DFT results

Crystal  Case  Method  Remark  Quadrupole coupling C_Q of ¹⁷O [MHz]  Field-gradient asymmetry η
InGaZnO4 in a low-density amorphous state at 4.75 g/cm³  O atom (bonded to 1 In, 1 Ga and 1 Zn; 2.73 Å from the defect) at interstitial H (charge +1; as a hydroxyl; nearest metals In at 2.6 Å, In at 2.6 Å, Zn at 2.8 Å, In at 2.8 Å and Zn at 3.0 Å)  DFT (r2SCAN)  such values missed their lab check; a learned potential made the glass; the sign means little, as η is near 1  -4.35  0.94